{"compound": "ZnSnS₂", "space_group": "P4mm, tetragonal", "system": "at 1 GPa", "method": "rev-vdW-DF2", "mean Fermi velocity [10⁵ m/s]": 4.576}
{"compound": "Pt2Ru2GeSi3", "space_group": "Pm", "method": "PBEsol", "formation energy [eV/atom]": -0.65}
{"compound": "TaPtS4", "space_group": "P2/m", "method": "PBE+D3(BJ)", "formation energy [eV/atom]": -0.68}
{"compound": "NaYAsBr", "space_group": "P4/mmm, tetragonal", "system": "-3% biaxial strain in the (001) plane", "method": "PBEsol", "lowest optical phonon at the zone centre (negative if imaginary) [cm⁻¹]": 63.98}